compound  case  method  remark  binding energy to a neighboring Nb vacancy (positive = attractive) [eV]  vacancy-assisted diffusion activation energy measured from the Nb self-diffusion value (difference of migration barriers, less the binding to the vacancy) [eV]
Bi at an Nb site in a-NbN  arithmetic mean over sites  PBEsol on r²SCAN geometries  not checked against measurements; a learned potential made the glass; some hops differ from the host atom's; sites were chosen for an easy hop of the host's atom  0.57  -1.69